DFT results

* β-Si3N4(0001) with mixed OH/NH termination (6.0 and 6.0 groups per nm², respectively), bis(acetylacetonato)dioxomolybdenum adsorbed, cell footprint 1.50 nm², gas pressure set to 10 Pa: transition-state theory on rev-vdW-DF2//r²SCAN+rVV10 (remark: not checked against measurements; the slab has a lower form) log10 of the equilibrium fractional coverage by the intact molecule, ignoring reactions (250 °C) -4.6
* amorphous Al2O3 with 7.2×10¹⁴ OH/cm², tetrakis(dimethylamido)molybdenum adsorbed, cell footprint 1.11 nm², gas pressure set to 10 Pa: transition-state theory on ωB97M-V//r²SCAN+rVV10 (remark: not checked against measurements; a lower, reacted state exists; a structure isn't fully relaxed; one patch of a glass that a learned potential made; the slab has a lower form) log10 of the equilibrium fractional coverage by the intact molecule, ignoring reactions (250 °C) -3.5